B1 titanium carbide, [110] axis strained uniaxially by +0.5% / LAK / density of states within about 0.2 eV of the Fermi level 0.118 states/eV per atom
VNi (Pm-3m) / DFT-PBEsol / density of states within about 0.2 eV of the Fermi level 1.715 states/eV per atom / mean Fermi velocity 2.627 10⁵ m/s / spin polarisation near the Fermi level 7.01 % / largest spin moment on one atom 0.732 μB
hafnium tungsten titanium silicide (HfWTi$_2$Si$_4$) (No. 25) / DFT (r2SCAN) / density of states within about 0.2 eV of the Fermi level 0.436 states/eV per atom / shear modulus (Hill average) 74.35 GPa / Young's modulus (Hill average) 192.2 GPa / Poisson's ratio (Hill average) 0.293 / longitudinal speed of sound in a polycrystal 5.754 km/s / transverse speed of sound in a polycrystal 3.114 km/s
NbReS$_3$Se (No. 156) / optB86b-vdW / density of states within about 0.2 eV of the Fermi level 0.790 states/eV per atom / spin polarisation near the Fermi level 34.18 % / largest spin moment on one atom 0.568 μB